{"compound": "Ge3O4", "space_group": "Pbam", "method": "PBEsol", "G_VRH [GPa]": 32.75, "E_VRH [GPa]": 85.42, "Poisson's ratio νH in the Hill approximation": 0.304, "isotropic aggregate VP [km s⁻¹]": 4.731, "transverse acoustic velocity vT in polycrystalline form [km s⁻¹]": 2.510}
{"compound": "C8H4Cr2S8P2", "space_group": "Cmce", "method": "rVV10", "G_VRH [GPa]": 2.38, "E_VRH [GPa]": 6.43, "Poisson's ratio νH in the Hill approximation": 0.350}
{"compound": "CsNa2Bi", "space_group": "Pmmn", "method": "PET-MAD-S 1.6 (machine-learned potential)", "G_VRH [GPa]": 6.53, "E_VRH [GPa]": 16.18, "Poisson's ratio νH in the Hill approximation": 0.240, "isotropic aggregate VP [km s⁻¹]": 2.187, "transverse acoustic velocity vT in polycrystalline form [km s⁻¹]": 1.280, "ΘD (elastic) [K]": 123.1}
{"compound": "HgZn2Te3", "space_group": "Cc", "method": "Stillinger-Weber (force field)", "G_VRH [GPa]": 18.16, "E_VRH [GPa]": 48.51, "Poisson's ratio νH in the Hill approximation": 0.336, "isotropic aggregate VP [km s⁻¹]": 3.342, "transverse acoustic velocity vT in polycrystalline form [km s⁻¹]": 1.661, "ΘD (elastic) [K]": 178.5}
{"compound": "BeCu2ZrS4", "space_group": "P1", "method": "PET-MAD-S 1.6 (machine-learned potential)", "G_VRH [GPa]": 35.85, "E_VRH [GPa]": 94.25, "highest Γ-point phonon frequency of the simulation cell [1/cm]": 640.2, "energy relative to the ordered I-42m structure [meV per atom]": -29.25, "Poisson's ratio νH in the Hill approximation": 0.314, "isotropic aggregate VP [km s⁻¹]": 5.622}
{"compound": "Co2O3", "space_group": "Ia-3", "method": "MACE-MPA-0 (machine-learned potential)", "G_VRH [GPa]": 48.60, "E_VRH [GPa]": 126.2, "elastic constant C11 [GPa]": 176.7, "elastic constant C12 [GPa]": 68.56, "elastic constant C44 [GPa]": 45.25, "Poisson's ratio νH in the Hill approximation": 0.299}
{"compound": "ReNi2Pd2Cu3", "space_group": "P4mm", "method": "PET-OMat-S (machine-learned potential)", "G_VRH [GPa]": 54.31, "E_VRH [GPa]": 148.0, "elastic constant C11 [GPa]": 236.6, "elastic constant C12 [GPa]": 129.1, "elastic constant C13 [GPa]": 170.0, "elastic constant C33 [GPa]": 205.2}
{"compound": "LiIn2BiSe2", "space_group": "I-4m2", "method": "PET-MAD-S 1.6 (machine-learned potential)", "G_VRH [GPa]": 16.34, "E_VRH [GPa]": 42.27, "elastic constant C11 [GPa]": 62.81, "elastic constant C12 [GPa]": 20.88, "elastic constant C13 [GPa]": 25.96, "elastic constant C33 [GPa]": 40.57}
{"compound": "MgSc2SiO6", "space_group": "R-3", "method": "PBEsol", "G_VRH [GPa]": 93.01, "E_VRH [GPa]": 231.9, "elastic constant C11 [GPa]": 337.2, "elastic constant C12 [GPa]": 131.6, "elastic constant C13 [GPa]": 54.53}
{"compound": "Al8N3As4Sb", "space_group": "P3m1", "method": "MACE-MPA-0 (machine-learned potential)", "remark": "doubtful: it relaxed to a cell whose proportions differ from the given one's by over 8%", "G_VRH [GPa]": 28.51, "E_VRH [GPa]": 76.95, "elastic constant C11 [GPa]": 105.3, "elastic constant C12 [GPa]": 66.81, "elastic constant C13 [GPa]": 66.83, "elastic constant C33 [GPa]": 174.4}
{"compound": "Sn3P4", "space_group": "P-43m", "system": "on the lattice of Ge3P4", "method": "PET-OMat-S (machine-learned potential)", "G_VRH [GPa]": 30.39, "E_VRH [GPa]": 81.08, "elastic constant C11 [GPa]": 106.3, "elastic constant C12 [GPa]": 68.83, "elastic constant C44 [GPa]": 42.00, "Poisson's ratio νH in the Hill approximation": 0.334}
{"compound": "LiZn2ScO4", "space_group": "Aem2", "method": "MACE-MPA-0 (machine-learned potential)", "G_VRH [GPa]": 39.97, "E_VRH [GPa]": 106.2, "highest Γ-point phonon frequency of the simulation cell [1/cm]": 623.9, "energy relative to the ordered I-42m structure [meV per atom]": 4.803, "Poisson's ratio νH in the Hill approximation": 0.328, "isotropic aggregate VP [km s⁻¹]": 6.168}